Simulation summary

formula	symmetry	method	result
C20H32Ag2N6O6P2	P-1	r²SCAN+rVV10	main component V_zz of the EFG tensor at Ag -13.9 ×10²¹ V/m²; EFG asymmetry parameter η at the Ag site 0.32; main component V_zz of the EFG tensor at P -7.17 ×10²¹ V/m²; EFG asymmetry parameter η at the P site 0.17
CeMnI6	P-31m	r²SCAN+U+rVV10	main component V_zz of the EFG tensor at Mn -0.43 ×10²¹ V/m²; EFG asymmetry parameter η at the Mn site 0.00; Mn quadrupolar coupling constant C_Q (absolute value) 3.40 MHz; highest nuclear quadrupole resonance frequency of manganese 1.02 MHz; main component V_zz of the EFG tensor at I -18.8 ×10²¹ V/m²; EFG asymmetry parameter η at the I site 0.91
K2Mg5Pb3	I4/mmm	r2SCAN meta-GGA	main component V_zz of the EFG tensor at K 0.24 ×10²¹ V/m²; EFG asymmetry parameter η at the K site 0.00; K quadrupolar coupling constant C_Q (absolute value) 0.345 MHz; highest nuclear quadrupole resonance frequency of potassium 0.172 MHz
F6 Ga1 Mg1 Rb1	No. 74	r2SCAN meta-GGA	main component V_zz of the EFG tensor at Rb -0.82 ×10²¹ V/m²; EFG asymmetry parameter η at the Rb site 0.00; Rb quadrupolar coupling constant C_Q (absolute value) 2.64 MHz; highest nuclear quadrupole resonance frequency of rubidium 1.32 MHz; main component V_zz of the EFG tensor at Mg -1.37 ×10²¹ V/m²; EFG asymmetry parameter η at the Mg site 0.19
Cl6 Li1 Ru1 Tl2	No. 164	r²SCAN+rVV10	main component V_zz of the EFG tensor at Li 0.033 ×10²¹ V/m²; EFG asymmetry parameter η at the Li site 0.02; Li quadrupolar coupling constant C_Q (absolute value) 0.032 MHz; highest nuclear quadrupole resonance frequency of lithium 0.016 MHz; main component V_zz of the EFG tensor at Tl 2.29 ×10²¹ V/m²; EFG asymmetry parameter η at the Tl site 0.89
Y8CSe4S3	R-3m	r2SCAN meta-GGA	main component V_zz of the EFG tensor at C 0.01 ×10²¹ V/m²; main component V_zz of the EFG tensor at S -0.68 ×10²¹ V/m²; EFG asymmetry parameter η at the S site 0.32; S quadrupolar coupling constant C_Q (absolute value) 1.15 MHz; highest nuclear quadrupole resonance frequency of sulfur 0.583 MHz
Ag1 Ni2 O6 Te1	No. 1	r²SCAN+U	main component V_zz of the EFG tensor at Ag -14.3 ×10²¹ V/m²; EFG asymmetry parameter η at the Ag site 0.28; main component V_zz of the EFG tensor at Te -6.69 ×10²¹ V/m²; EFG asymmetry parameter η at the Te site 0.17
Hf1 In1 Mg1 Zn1	No. 47	r2SCAN meta-GGA	main component V_zz of the EFG tensor at Mg 1.49 ×10²¹ V/m²; EFG asymmetry parameter η at the Mg site 0.12; Mg quadrupolar coupling constant C_Q (absolute value) 7.19 MHz; highest nuclear quadrupole resonance frequency of magnesium 2.15 MHz; main component V_zz of the EFG tensor at Hf -4.02 ×10²¹ V/m²; EFG asymmetry parameter η at the Hf site 0.89
Cs3 F9 Rb1 Tl2	No. 164	r2SCAN meta-GGA	main component V_zz of the EFG tensor at Rb -2.57 ×10²¹ V/m²; EFG asymmetry parameter η at the Rb site 0.00; Rb quadrupolar coupling constant C_Q (absolute value) 8.29 MHz; highest nuclear quadrupole resonance frequency of rubidium 4.15 MHz; main component V_zz of the EFG tensor at Tl -1.07 ×10²¹ V/m²; EFG asymmetry parameter η at the Tl site 0.00
B1 C1 Co1 Sc1	No. 129	r2SCAN meta-GGA	main component V_zz of the EFG tensor at C -2.11 ×10²¹ V/m²; EFG asymmetry parameter η at the C site 0.00
Ca1 O8 P2 Pd1	No. 147	r2SCAN meta-GGA	main component V_zz of the EFG tensor at Ca 0.63 ×10²¹ V/m²; EFG asymmetry parameter η at the Ca site 0.00; Ca quadrupolar coupling constant C_Q (absolute value) 0.624 MHz; highest nuclear quadrupole resonance frequency of calcium 0.134 MHz; main component V_zz of the EFG tensor at P -2.56 ×10²¹ V/m²; EFG asymmetry parameter η at the P site 0.00
Ag1 La2 Mn1 N1	No. 123	r2SCAN meta-GGA	main component V_zz of the EFG tensor at La -21.1 ×10²¹ V/m²; EFG asymmetry parameter η at the La site 0.02; La quadrupolar coupling constant C_Q (absolute value) 105 MHz; highest nuclear quadrupole resonance frequency of lanthanum 22.5 MHz; main component V_zz of the EFG tensor at Mn -15.4 ×10²¹ V/m²; EFG asymmetry parameter η at the Mn site 0.00
Sr3CdTa2O9	C2	r2SCAN meta-GGA	main component V_zz of the EFG tensor at Cd -5.45 ×10²¹ V/m²; EFG asymmetry parameter η at the Cd site 0.34; main component V_zz of the EFG tensor at Ta 5.79 ×10²¹ V/m²; EFG asymmetry parameter η at the Ta site 0.11; Ta quadrupolar coupling constant C_Q (absolute value) 444 MHz; highest nuclear quadrupole resonance frequency of tantalum 94.9 MHz
K3 O7 Sc1 Si2	No. 194	r2SCAN meta-GGA	main component V_zz of the EFG tensor at Sc -0.23 ×10²¹ V/m²; EFG asymmetry parameter η at the Sc site 0.00; Sc quadrupolar coupling constant C_Q (absolute value) 1.20 MHz; highest nuclear quadrupole resonance frequency of scandium 0.258 MHz; main component V_zz of the EFG tensor at Si 2.61 ×10²¹ V/m²; EFG asymmetry parameter η at the Si site 0.00
TlIn2UI6	R3	r²SCAN+U	main component V_zz of the EFG tensor at Tl 2.74 ×10²¹ V/m²; EFG asymmetry parameter η at the Tl site 0.00
Au1 Rh2 Sc4	No. 166	r2SCAN meta-GGA	main component V_zz of the EFG tensor at Rh -0.83 ×10²¹ V/m²; EFG asymmetry parameter η at the Rh site 0.00